DFT results

PBEsol predicts that Zr₃Ir₂NiZnAl₂ in Amm2 has a density of electronic states g(E) within roughly 0.2 eV on either side of the Fermi level of 0.605 states/eV per atom.
HSE06 gives PbMg₄Te₂Se₃ in Cm a calculated Eg of 2.50 eV.
Experiment gives unstrained Mg2SiO4 (olivine, Pnma) a density of 3.21 g/cm³. r2SCAN predicts that magnesium orthosilicate (Mg₂SiO₄) in P-3m1 (uniaxially strained by -2.4% along [1-100]) has a unit-cell edge length a of 5.848 Å, a c of 4.790 Å, a ρ of 3.239 g cm⁻³, a mean NN distance of 1.760 Å, a shortest O–neighbor distance in the first coordination shell of 1.615 Å and a longest O–neighbour distance in the first coordination sphere of 1.653 Å.
PBEsol gives Ca₄GaP in P4/mmm (remark: without LO-TO splitting) an ω_max(Γ) of 207 1/cm.
r2SCAN predicts that B₂NP in Pmc2₁ has a ΔEf of -0.43 eV atom⁻¹.
r2SCAN gives Rb2ThBr2I4 in C2/m an average of the 11 shortest interatomic distances from the Rb site of 4.101 Å.
PET-OMAD-S+D3(BJ) (machine-learned potential) predicts that Li₃VTe₄ in P-43m has a volume of 28.7 Å3/atom.
HSE06 predicts that LiICl2 in P63/mmc (remark: without LO-TO splitting) has an ω_max(Γ) of 300 1/cm.
AM05 predicts that Sr4Ti3O10 in I4/mmm (-0.5% biaxial strain in the (001) plane) has a strain energy Es of 0.747 meV atom⁻¹ and an average of the two in-plane principal stresses (tension taken as positive) of -1.646 GPa.
r²SCAN+D3(BJ) gives PNO₂Cl₆ in C2/m (remark: without LO-TO splitting) an ω_max(Γ) of 2406 1/cm.
MACE-MPA-0 (machine-learned potential) predicts that Ba4CaSe5 in R-3m has an incompressibility of 41 GPa.
PET-MAD-S 1.6+D3(BJ) (machine-learned potential) gives HgZn₂SeTe₂ in Imm2 an incompressibility of 50 GPa.
PET-MAD-S 1.6 (machine-learned potential) predicts that Ir3In in Pm-3m has an incompressibility of 231 GPa.
PBEsol predicts that SrYGa in P4/nmm has a single-crystal elastic constant C33 of 58.93 GPa, a single-crystal elastic constant C44 of 14.45 GPa, a Drude plasma energy ħω_p averaged over directions of 1.992 eV, an ωp (basal plane) of 2.158 eV, a ħω_p,c of 1.609 eV and an orientation-averaged ρλ product of 37.48 10⁻¹⁶ Ω m².
optPBE-vdW gives Ge₅STe₄ in C2/m (remark: doubtful) a directionally averaged hole effective mass (harmonic mean) of 0.034 m₀.
r2SCAN gives SrPdH₄ in Immm ([001], [100] shear strain component = +1.5%) a mean NN distance of 1.807 Å, a shortest H–neighbor distance in the first coordination shell of 1.632 Å and a longest H–neighbour distance in the first coordination sphere of 1.632 Å.